Simulation summary

transition-state theory on r²SCAN+rVV10 gives the reaction O-H* + MoCl5 → O-MoCl4* + HCl at a full inhibitor layer of 1,3-diisopropylimidazol-2-ylidene (bound by IiPr + H* → C9H17N2*; 0.7 per nm²) on amorphous SiO2 surface with an OH density of 4.1 nm⁻² (cell footprint 1.45 nm², gas pressure set to 10 Pa) (remark: not checked against measurements; an unconfirmed saddle; one patch of a glass that a learned potential made; the slab has a lower form; with estimated vibrations) a log10 of the site-normalized net reaction rate in s⁻¹ at 250 °C, with competing channels neglected of -5.2, a log10 of the site-normalized net reaction rate in s⁻¹ at 400 °C, with competing channels neglected of -1.1 and a log10 of the site-normalized net reaction rate in s⁻¹ at 550 °C, with competing channels neglected of 0.8.